Crystal  Symmetry  System  Functional  Remark  Result
orthorhombic PtLa₂  Pnma  point defect Hᵢ  r2SCAN  -  binding energy of one added H atom 0.65 eV; volume that one added H atom takes up 7.0 Å³; change of the cell's net moment with one H atom added 0.00 μB
Mg3InN  Pm-3m  interstitial H  r2SCAN  -  binding energy of one added H atom -0.28 eV; volume that one added H atom takes up 0.9 Å³; change of the cell's net moment with one H atom added 0.00 μB
tetragonal ZnCu₇Hf₄Si₈  P4̄2m  point defect Hᵢ  r2SCAN  -  binding energy of one added H atom -1.36 eV; volume that one added H atom takes up 5.1 Å³; change of the cell's net moment with one H atom added 0.00 μB
LuAP (AlLuO₃)  -  point defect Hᵢ  SCAN  in a cell of 20 atoms  binding energy of one added H atom -3.54 eV; volume that one added H atom takes up 3.1 Å³
trigonal Ga₂Ni₉Fe  P3̄m1  point defect Hᵢ  r2SCAN  -  binding energy of one added H atom 0.18 eV; volume that one added H atom takes up 1.8 Å³; change of the cell's net moment with one H atom added -0.63 μB; net moment lost on adding one H atom 0.63 μB
cubic SnRhSb  F4̄3m  point defect Hᵢ  r2SCAN  -  binding energy of one added H atom -0.87 eV; volume that one added H atom takes up 6.5 Å³; change of the cell's net moment with one H atom added 0.00 μB
Zr5C4N  R-3m  interstitial H  r2SCAN  in a cell of 30 atoms  binding energy of one added H atom -0.82 eV; volume that one added H atom takes up 2.3 Å³
triclinic Pt₇Sc₁₆Ge₈  P1  point defect Hᵢ  r2SCAN  -  binding energy of one added H atom 0.71 eV; volume that one added H atom takes up -6.9 Å³; change of the cell's net moment with one H atom added 0.00 μB
cubic Ga₇Ir₈Ru₈Ti₈Si  F4̄3m  point defect Hᵢ  r2SCAN  -  binding energy of one added H atom -1.22 eV; volume that one added H atom takes up 4.2 Å³; change of the cell's net moment with one H atom added 0.00 μB
cubic GaLa₃N  Pm3̄m  point defect Hᵢ  r2SCAN  -  binding energy of one added H atom 0.33 eV; volume that one added H atom takes up -1.5 Å³; change of the cell's net moment with one H atom added 0.00 μB
Nd3InB24  Im-3m  interstitial H  r2SCAN  4f moments left out  binding energy of one added H atom -1.46 eV; volume that one added H atom takes up 3.7 Å³; change of the cell's net moment with one H atom added 0.00 μB
CaPb2Sb2  R-3m  interstitial H  r2SCAN  in a cell of 15 atoms  binding energy of one added H atom -1.31 eV; volume that one added H atom takes up 11.3 Å³
cubic V₂SiO₄  Fd3̄m  point defect Hᵢ  r2SCAN  -  binding energy of one added H atom -1.92 eV; volume that one added H atom takes up 4.2 Å³; change of the cell's net moment with one H atom added 1 μB
Na3Fe2Co10As36  P-3  interstitial H  r2SCAN  -  binding energy of one added H atom -1.01 eV; volume that one added H atom takes up 4.8 Å³; change of the cell's net moment with one H atom added 1.19 μB
rhombohedral InZn₅Te₆  R3m  point defect Hᵢ  r2SCAN  -  binding energy of one added H atom -0.83 eV; volume that one added H atom takes up 23.0 Å³; change of the cell's net moment with one H atom added 0.00 μB
rhombohedral MoNbTiN₃  R3  point defect Hᵢ  r2SCAN  -  binding energy of one added H atom -0.97 eV; volume that one added H atom takes up 2.4 Å³; change of the cell's net moment with one H atom added 0.00 μB
rhombohedral Al₄Mg₁₉Ba₆  R3m  point defect Hᵢ  r2SCAN  -  binding energy of one added H atom 1.02 eV; volume that one added H atom takes up -10.0 Å³; change of the cell's net moment with one H atom added -0.90 μB
tetragonal PdHfLi  P4/nmm  point defect Hᵢ  r2SCAN  -  binding energy of one added H atom 0.84 eV; volume that one added H atom takes up 2.1 Å³; change of the cell's net moment with one H atom added 0.00 μB
orthorhombic Fe₂MnSi₃  Cmmm  point defect Hᵢ  r2SCAN  -  binding energy of one added H atom -1.19 eV; volume that one added H atom takes up 4.2 Å³; change of the cell's net moment with one H atom added -0.84 μB
GaAl2As3  P3m1  interstitial H  r2SCAN+rVV10  -  binding energy of one added H atom -1.94 eV; volume that one added H atom takes up 12.3 Å³; change of the cell's net moment with one H atom added 0.00 μB
orthorhombic Mo₃Ge₂Si₄  Fmmm  point defect Hᵢ  r2SCAN  -  binding energy of one added H atom -1.18 eV; volume that one added H atom takes up 3.3 Å³
tetragonal B₂AsP  I4̄2d  point defect Hᵢ  r2SCAN+rVV10  -  binding energy of one added H atom -2.41 eV; volume that one added H atom takes up 8.0 Å³
tetragonal Al₂Ga₂Ni₁₁Fe  P4/mmm  point defect Hᵢ  r2SCAN  -  binding energy of one added H atom 0.31 eV; volume that one added H atom takes up 1.9 Å³; change of the cell's net moment with one H atom added -0.66 μB; net moment lost on adding one H atom 0.66 μB
Al3CrO6  R3  interstitial H  r2SCAN+U  -  binding energy of one added H atom -2.43 eV; volume that one added H atom takes up 1.1 Å³; change of the cell's net moment with one H atom added 1 μB